Computed values

thermal ALD of Ru on Ru(0001) from Ru(cymene)(chd), then chd, doses: 10 Pa for 2 s then 100 Pa for 10 s, with 5 s purges, chd: 1,3-cyclohexadiene, cymene: p-cymene by a mean-field microkinetic model on r2SCAN+rVV10//rev-vdW-DF2 (worse than guessing on published processes) (remark: this model missed its lab check; the model has no sink for the precursor's carbon, so any that stays limits growth; no growth of Ru, with solid C favoured; that may be false, as this functional puts deposition too far uphill) -> net Ru gain per ALD cycle at a substrate temperature of 200 °C 0.00 atoms/nm², net Ru gain per ALD cycle at a substrate temperature of 300 °C 0.00 atoms/nm², net Ru gain per ALD cycle at a substrate temperature of 400 °C 0.00 atoms/nm²
thermal ALD of RuSi on Ru/Si-terminated CsCl-type RuSi(110) from [RuCl2(CO)3]2, then SiHCl3, then H2, doses: 10 Pa for 2 s then 100 Pa for 10 s then 100 Pa for 10 s, with 5 s purges by a mean-field microkinetic model on rev-vdW-DF2 (worse than guessing on published processes) (remark: this model missed its lab check; growth from the precursor alone may be false; the model has no sink for the precursor's carbon, so any that stays limits growth; some by-products' volatility is assumed; unlimited, CVD-like growth from an endless supply of gas; the amount may depend on the film's assumed reach; the outcome rests on a by-product's vapour pressure, which is very unsure) -> net Ru gain per ALD cycle at a substrate temperature of 400 °C 44 atoms/nm², net Si gain per ALD cycle at a substrate temperature of 400 °C 46 atoms/nm²